Simulation summary

| formula | symmetry | case | theory | total magnetic moment per atom [μB/atom] |
|---|---|---|---|---|
| HMnO2 | Cmcm | on the lattice of HCoO2 | DFT-PBEsol | 0.5 |
| tetragonal HfZr₂VO₈ | I4̄2m, No. 121 | - | optB88-vdW | 0.1 |